DFT results

Q: What does r2SCAN+rVV10 give for Hg7Sb2 (space group R-3m)?
A: The density is 11.78 g/cm³, the cohesive energy is 1.13 eV/atom and the states at Fermi level is 0.358 per eV per atom.

Task: estimate the r2SCAN result for Pb3MgTa2O9 (space group P3m1).
Answer: density 9.60 g/cm³ and cohesive energy 5.84 eV/atom
Experimentally, Pb3MgTa2O9 (cubic perovskite, Pm-3m) has a density of 9.65 g/cm³ (single crystal).

Q: What does r2SCAN give for TiInSnB (space group P-3m1)?
A: The density is 6.87 g/cm³, the energy above competing phases is 106 meV/atom, the cohesive energy is 4.55 eV/atom and the states at Fermi level is 0.36 per eV per atom.

Q: What does r2SCAN give for B-divanadium pentoxide (space group C2/c)?
A: The density is 4.23 g/cm³, the energy above competing phases is 49 meV/atom and the cohesive energy is 5.79 eV/atom.
As measured, V2O5 (Pmmn) has a density of 3.357 g/cm³ and a cohesive energy of 5.68 eV per atom (atomization enthalpy at 298 K, from measured heats, thermochemical cycle).

Q: What does r2SCAN give for Ta2MoC3 (space group P63/mmc)?
A: The density is 12.64 g/cm³, the energy above competing phases is 68 meV/atom, the cohesive energy is 7.84 eV/atom and the states at Fermi level is 0.27 per eV per atom.

Task: estimate the r2SCAN result for AsOCl (arsenic(III) oxychloride) (space group P21).
Answer: density 2.95 g/cm³, energy above competing phases -11 meV/atom and cohesive energy 3.43 eV/atom

Task: estimate the r2SCAN result for AgRhS2 (space group P21/m).
Answer: density 5.90 g/cm³, energy above competing phases -28 meV/atom and cohesive energy 4.02 eV/atom

Task: estimate the r2SCAN result for TcNiIr (space group Cmcm).
Answer: density 14.81 g/cm³, energy above competing phases 110 meV/atom, cohesive energy 6.12 eV/atom and states at Fermi level 0.74 per eV per atom

Task: estimate the r2SCAN+U result for Li2CuCoO4 (space group P2/m).
Answer: density 5.02 g/cm³

Task: estimate the PBEsol result for Mg5InGa (space group P4/mmm).
Answer: density 3.32 g/cm³ and states at Fermi level 0.35 per eV per atom

Task: estimate the r2SCAN+U result for LiCoO2 (space group R3m).
Answer: density 4.94 g/cm³ and energy above competing phases 62 meV/atom
In the lab, LiCoO2 (α-NaFeO2 type, R-3m) shows a density of 5.1 g/cm³ (theoretical (X-ray) density).

Q: What does r2SCAN+rVV10 give for TaO2(OH) (space group Ima2)?
A: The density is 6.33 g/cm³, the energy above competing phases is 40 meV/atom and the cohesive energy is 6.32 eV/atom.

Q: What does r2SCAN give for LiSrH2I (space group I4mm)?
A: The density is 3.41 g/cm³ and the cohesive energy is 2.77 eV/atom.

Task: estimate the r2SCAN+rVV10 result for ullmannite (nickel antimonide sulfide).
Answer: density 6.84 g/cm³, energy above competing phases -25 meV/atom, cohesive energy 3.97 eV/atom and states at Fermi level 0.40 per eV per atom
In experiments on NiSbS (P213), the density is 6.7 g/cm³ (ullmannite).

Q: What does r2SCAN give for InBO2 (space group P63/m)?
A: The density is 2.97 g/cm³, the energy above competing phases is 96 meV/atom and the cohesive energy is 5.48 eV/atom.

Q: What does r2SCAN give for K2WO4 (potassium orthotungstate) (space group C2/m)?
A: The density is 4.23 g/cm³ and the cohesive energy is 5.38 eV/atom.
When it is measured, the density is 4.208 g/cm³ (monoclinic).

Task: estimate the r2SCAN result for TlCrGeS4 (space group Pm).
Answer: density 4.68 g/cm³, energy above competing phases 52 meV/atom and cohesive energy 3.68 eV/atom

Task: estimate the r2SCAN+rVV10 result for Pb2TeO5 (space group C2/c).
Answer: density 8.87 g/cm³, energy above competing phases -31 meV/atom and cohesive energy 4.19 eV/atom
Experiment gives it a density of 8.806 g/cm³ (ottoite, calculated from X-ray cell).

Q: What does r2SCAN+rVV10 give for LiBiO2 (space group P21/m)?
A: The density is 7.41 g/cm³, the energy above competing phases is 41 meV/atom and the cohesive energy is 4.06 eV/atom.

Q: What does r2SCAN+rVV10 give for Cs2TiN2 (space group Ibam)?
A: The density is 4.66 g/cm³ and the cohesive energy is 4.05 eV/atom.

Task: estimate the r2SCAN result for Ga2GeS5 (space group Cm).
Answer: density 3.50 g/cm³ and energy above competing phases 151 meV/atom

Q: What does r2SCAN give for Y2Cu2I (space group P-6m2)?
A: The density is 5.88 g/cm³, the energy above competing phases is 15 meV/atom, the cohesive energy is 4.07 eV/atom and the states at Fermi level is 0.38 per eV per atom.

Q: What does r2SCAN give for SrCu2Be3 (space group P6/mmm)?
A: The density is 4.71 g/cm³, the cohesive energy is 3.35 eV/atom and the states at Fermi level is 0.327 per eV per atom.

Task: estimate the r2SCAN result for LiCaN (space group Pnma).
Answer: density 2.39 g/cm³, energy above competing phases -37 meV/atom and cohesive energy 3.59 eV/atom